{"formula": "AlS", "sg": "P63/mmc", "xc": "r²SCAN", "mass density [g/cm³]": 2.16, "ΔE vs. competing phases [meV per atom]": 18, "cohesive energy [eV/atom]": 4.29}
{"formula": "tetragonal Co6FeNi3", "sg": "P4/mmm, no. 123", "xc": "r²SCAN", "mass density [g/cm³]": 9.00, "ΔE vs. competing phases [meV per atom]": 65, "cohesive energy [eV/atom]": 4.70, "density of states at the Fermi energy [per eV per atom]": 0.78}
{"formula": "hexagonal Cu5Si3", "sg": "P6_3/mcm, no. 193", "xc": "r²SCAN", "mass density [g/cm³]": 6.55, "ΔE vs. competing phases [meV per atom]": 257, "cohesive energy [eV/atom]": 3.99, "density of states at the Fermi energy [per eV per atom]": 0.33}
{"formula": "rhombohedral Cd2NaSe2Te2Y", "sg": "R-3m, no. 166", "xc": "r²SCAN+rVV10", "mass density [g/cm³]": 5.15, "cohesive energy [eV/atom]": 3.50}
{"formula": "orthorhombic ordered Ga0.25Al0.75N", "sg": "Pmn2_1, no. 31", "xc": "r²SCAN", "mass density [g/cm³]": 4.03, "ΔE vs. competing phases [meV per atom]": 2, "cohesive energy [eV/atom]": 5.48}
{"formula": "AuGaSe2", "sg": "Ibam", "xc": "r²SCAN+rVV10", "mass density [g/cm³]": 7.36, "ΔE vs. competing phases [meV per atom]": -1, "cohesive energy [eV/atom]": 3.52}
{"formula": "rhombohedral AsBiSnTe", "sg": "R3m, no. 160", "xc": "r²SCAN", "mass density [g/cm³]": 7.21, "ΔE vs. competing phases [meV per atom]": 9, "cohesive energy [eV/atom]": 2.81, "density of states at the Fermi energy [per eV per atom]": 0.04}
{"formula": "tetragonal HPtSc", "sg": "P4/mmm, no. 123", "xc": "PBEsol", "mass density [g/cm³]": 10.74, "ΔE vs. competing phases [meV per atom]": 122, "density of states at the Fermi energy [per eV per atom]": 0.54}